Simulation summary

S at a vacancy trap site in Pd in Fm-3m (S next to 8 Pd) was studied in r²SCAN (remark: run without spin, though r2SCAN would give the crystal moments), where its shortest sulfur-palladium distance equals 2.35 Å and its off-center displacement of S from the vacancy at the nearest ideal Pd site equals 0.70 Å.